Simulation summary

BBr3 adsorbed on Mo(111)
functional: rev-vdW-DF2
remark: this method missed its lab check; some starts fell apart, so it may be short-lived
E_ads (negative if bound): -3.04 eV
formation energy relative to HBr(g), BH3(g) and H2(g): -5.13 eV

amorphous oxide of In and Zn in the atomic ratio 1:3, Zn atom (neighbours O at 1.92, 1.97, 1.97 and 2.09 Å; nearest metal Zn at 2.89 Å; 2.38 Å from the defect) at interstitial H (charge 0; as H on metal; nearest metals Zn at 1.8 Å, Zn at 1.8 Å, Zn at 2.4 Å, Zn at 3.0 Å and Zn at 3.1 Å)
functional: HSE06 on r2SCAN geometries
remark: a learned potential made the glass; the structure isn't a minimum in HSE06; this form is never the stable one in HSE06
s-channel spin population in the atom's projector augmented-wave sphere: -0.003 electrons
np↑ − np↓ within the atomic PAW sphere: -0.004 electrons
atomic d spin population ρd within the PAW radius: 0.002 electrons

oxygen vacancy in amorphous In–Zn–O (In:Zn = 5:1), number of atoms: 174, sample index: 1
functional: HISS
remark: a learned potential made the glass; not checked against measurements
long-range migration enthalpy Em from the ground-state site, q = +2: 1.05 eV

bare TiN(100), hexanethiol adsorbed, 1.16 nm² cell
functional: transition-state theory on r2SCAN+rVV10
remark: not checked against measurements; crowded by its periodic images
Arrhenius activation energy of molecular desorption at 250 °C: 1.22 eV
lg(A/s⁻¹) for desorption of the undissociated molecule, T = 250 °C: 18.5
log10 of the first-order rate constant for molecular desorption in s⁻¹ at 150 °C: 3.9
log10 of the first-order rate constant for molecular desorption in s⁻¹ at 250 °C: 6.7
log10 of the first-order rate constant for molecular desorption in s⁻¹ at 350 °C: 8.6
log10 of the first-order rate constant for molecular desorption in s⁻¹ at 450 °C: 9.9

gas-phase reaction Ti(OiPr)4 + H2 → TiH(OiPr)3 + iPrOH
functional: PBE0-D3(BJ)
remark: not checked against measurements; the saddle lies below the separated products
one-step activation enthalpy at 298 K relative to the separated reactants: 134.3 kJ mol⁻¹
S(TS) − ΣS(separated reactants) at 298 K and 1 bar, one step: -116 J/(mol K)

the reaction Rh(acac)(CO)2* + O* → Rh(CO)2* + CH3C(O)2CHC(CH3)O* on Rh(111) precovered with 7.6 O per nm², 1.57 nm² cell, acac: acetylacetonate
functional: RPBE//rev-vdW-DF2
remark: the layer rearranges into a higher form than its reference, and a lower one may exist; the search may have missed a lower arrangement of the layer; the barrier may be too low, as DFT didn't follow the whole path; DFT didn't follow the whole path
activation energy relative to the separately adsorbed reactants: 2.03 eV

amorphous In-Ga-Zn oxide (In:Ga:Zn = 1:4:1), O atom (bonded to 2 In and 2 Ga; 3.55 Å from the defect) at an O vacancy holding two H (charge +2; as one H on metal and a hydroxyl; the missing O was bonded to 3 Ga; nearest metals Ga at 1.8 Å, Ga at 2.4 Å, Ga at 2.8 Å, Ga at 2.9 Å and Ga at 3.1 Å)
functional: LAK on r2SCAN geometries
remark: such values missed their lab check; a learned potential made the glass; the sign means little, as η is near 1
¹⁷O quadrupole coupling constant (C_Q): -1.91 MHz

α-cristobalite SiO2(101) with 4.9 Si-H per nm², reaction Si-H* + SiMe3(NMe2) → Si-NMe2* + SiHMe3 (SiMe3(NMe2) = (dimethylamino)trimethylsilane), 1.63 nm² cell, gas at 10 Pa
functional: transition-state theory on optB88-vdW//r2SCAN+rVV10
remark: not checked against measurements
log10 of the rate coefficient for desorption of the gaseous product in s⁻¹ at 250 °C: 12.3

gaseous GeCl3Br, name: bromotrichlorogermane
functional: ωB97M-V//ωB97X-D3(BJ)
remark: not checked against measurements
adiabatic ionization energy (AIE): 10.82 eV
vertical first electron affinity: 0.81 eV
adiabatic electron affinity: 2.07 eV
anion vertical electron detachment energy (VEDE): 3.55 eV

4H-SiC(0001), with one H on each top Si atom, surface C atom (bonded to 4 Si; 0.6 Å below the surface's top heavy atom; one of 12 alike)
functional: r2SCAN+rVV10
C-Si bond length (min): 1.88 Å
largest bond length d(C–Si): 1.89 Å

splitting of GaF2(H2O)-OGa(OH)2(H2O) (Ga2O3 model cluster) at the Ga–O bond by H2O2 (its O–O bond remaining unbroken) under aqueous conditions, pathway with the entering group first bound to the metal, at 1 M etchant with 3 more explicit waters
functional: r2SCAN-D4/SMD//B3LYP-D4
remark: this method missed its lab check; includes the metal's uptake of water; the metal may hold too few waters; forms with a further bridge, which can be much lower, were left out
reactant-complex free energy at 25 °C, referenced to the free reactants: -28.6 kJ mol⁻¹
free energy of the Ga–O bond-forming transition state TS1 relative to the isolated reactants at 25 °C: -14.2 kJ mol⁻¹
relative free energy of the pre-cleavage intermediate carrying a new non-aqua ligand on the metal (25 °C, sum of isolated reactants set to zero): -26.6 kJ mol⁻¹
Gibbs energy at 25 °C of the second transition state, where the gallium–oxygen bond breaks, referenced to infinitely separated reactants: 13.4 kJ mol⁻¹
relative free energy of the product complex (PC) at 25 °C, with the sum of the isolated reactants set to zero: 4.4 kJ mol⁻¹

monoclinic HfO2 [No. 14], Y-for-Hf substitution, charge -1, atom: O with 2 Hf at 1.99 to 2.08 Å and 1 Y at 2.17 Å, 2.2 Å from the defect
functional: r2SCAN ΔSCF
remark: such values missed their lab check
O 1s BE shift referenced to the same crystallographic site in the pristine host: -0.58 eV
O 1s core-level shift with respect to the site-averaged pristine bulk value: -0.82 eV
O 1s initial-state CLS vs. the equivalent site in defect-free bulk: -0.62 eV
final-state contribution to the O 1s core-level shift relative to the same site in the perfect crystal: 0.04 eV

excess Mg atom in non-crystalline Al2SiO5, total charge +2, sample mean over the set of cells
functional: r2SCAN+rVV10 on r2SCAN geometries
remark: not checked against measurements; a learned potential made the glass; a lower path may be missing
migration barrier over 10 Å from the lowest-energy site: 2.07 eV

CH3C(CH3)CHC(CH3)CH3/Ru(10-11)
functional: r2SCAN+rVV10//rev-vdW-DF2
remark: the same calculation in rev-vdW-DF2 missed its lab check
reaction energy of formation from gaseous CH4 and gaseous H2: 3.99 eV

α-Al2O3 [R-3c], vacancy of O next to a vacancy of O, charge -1, spin 1/2, about Ci symmetry
functional: r2SCAN on HSE06 geometries
spin population summed over all Al atoms: 0.76 electrons
spin population summed over all O atoms: 0.24 electrons

Si-doped t-ZrO2 (P42/nmc) at 6.25% of cation sites, with dopants filling successive neighbouring cation planes perpendicular to the polar-phase b axis, unstrained Zr30Si2O64 supercell
functional: PBEsol
remark: not checked against measurements
pseudocubic short-axis length: 5.057 Å
intermediate pseudo-cubic cell parameter: 5.062 Å
maximum pseudocubic lattice parameter: 5.129 Å

amorphous InGaZnO4, O atom (bonded to 2 In and 2 Zn; 3.18 Å from the defect) at an O vacancy holding one H (charge +1; as H on metal; the missing O was bonded to 2 Ga and 1 Zn; nearest metals Ga at 1.9 Å, Zn at 2.4 Å, Ga at 2.9 Å, Ga at 3.0 Å and In at 3.5 Å)
functional: r2SCAN
remark: such values missed their lab check; a learned potential made the glass
¹⁷O quadrupole coupling constant (C_Q): 2.07 MHz
η (EFG): 0.57

Ruddlesden-Popper Sr2TiO4 supercell (4 f.u.) containing 1 La on the Sr sublattice and 1 Sc on the Ti sublattice, lowest-energy configuration found, zero stress, space group P1
functional: PBEsol
remark: not checked against measurements
lowest non-acoustic phonon frequency at the gamma point (28-atom cell, LO-TO splitting omitted): 65 cm-1
highest zone-centre optical phonon frequency in the 28-atom cell without LO-TO splitting: 808 cm-1

gas-phase reaction W(OEt)6 + NH3 → W(NH2)(OEt)5 + EtOH
functional: PBE0-D3(BJ)
imaginary frequency of the transition state (absolute value): 311 cm-1
internuclear distance of the partially broken N-H bond in the activated complex: 1.363 Å
internuclear distance of the partially broken W-O bond in the activated complex: 2.425 Å
d(O-H) of the forming bond in the transition state: 1.100 Å
d(W-N) of the forming bond in the transition state: 2.179 Å

amorphous oxide of In and Zn in the atomic ratio 1:1, O atom (bonded to 2 In and 2 Zn; 2.78 Å from the defect) at an O vacancy (charge 0; the missing O was bonded to 2 In and 3 Zn; nearest metals Zn at 1.7 Å, In at 2.0 Å, Zn at 2.2 Å, Zn at 2.6 Å and In at 2.6 Å)
functional: LAK on r2SCAN geometries
remark: such values missed their lab check; a learned potential made the glass
¹⁷O quadrupole coupling constant (C_Q): -2.26 MHz

anatase (TiO2), Sn-for-Ti substitution, charge +1, spin 1/2, about C2v symmetry, nucleus: Sn with 6 O at 2.00 to 2.19 Å, part of the defect, 2.19 Å from the atom with the most spin
functional: DD-PBE0 on HSE06 geometries
net unpaired spin inside the atomic Voronoi polyhedron: -0.004 electrons

Ti on W's site in free-standing monolayer 2H-WSe2
functional: HSE06
remark: such values missed their lab check
transition level ε(0/+) measured from the VBM: -0.08 eV
transition level ε(0/+) measured down from the CBM: 2.16 eV
(+1/0) charge transition level relative to the vacuum level: -5.56 eV
transition level ε(-/0) measured from the VBM: 0.76 eV
transition level ε(-/0) measured down from the CBM: 1.32 eV
(0/-1) charge transition level relative to the vacuum level: -4.72 eV

wurtzite BeO [P63mc], interstitial Ru
functional: DD-RSH-CAM
remark: a lower state may be missing; less sure for a partly filled d or f shell; the host's gap may be too wide; this method missed its lab check
transition level ε(2+/3+) measured from the VBM: 2.93 eV
transition level ε(2+/3+) measured down from the CBM: 8.74 eV
transition level ε(+/2+) measured from the VBM: 6.67 eV
transition level ε(+/2+) measured down from the CBM: 5.01 eV
transition level ε(0/+) measured from the VBM: 7.54 eV
transition level ε(0/+) measured down from the CBM: 4.13 eV

amorphous mixed oxide of indium, gallium and zinc in the atomic proportions 1:2:1, O atom (bonded to 1 In and 3 Zn; 3.37 Å from the defect) at an O vacancy (charge 0; the missing O was bonded to 1 In, 1 Ga and 1 Zn; nearest metals Ga at 1.6 Å, Zn at 1.8 Å, In at 2.0 Å, Zn at 3.4 Å and Ga at 3.5 Å)
functional: r2SCAN
remark: not checked against measurements; a learned potential made the glass; with the core hole its sign may differ
ΔEB(O 1s, initial state) with respect to the pristine-film O average: 0.09 eV
initial-state ΔBE(O 1s) vs. the same atom without the defect: 0.01 eV